r2SCAN ΔSCF on r2SCAN+rVV10 geometries predicts that an In atom (bonded to 3 Cl, and to 2 O of the surface) of intact adsorbed InCl3 on amorphous InGaZnO4 with 6.9 OH per nm² (coverage 0.86 per nm²) (remark: its lab check passed, but had no case like this; one small patch, and a learned potential made the glass; the surface is metastable, as it has a lower form; partly dissociated, with a bond stretched by over 18%; a bond of the surface opens) has a ΔBE(In 3d5/2) vs. the substrate peak of 1.34 eV, an In 3d5/2 BE shift from the substrate line (initial-state part only) of 1.05 eV and an In 3d5/2 final-state shift vs. the substrate line of 0.29 eV.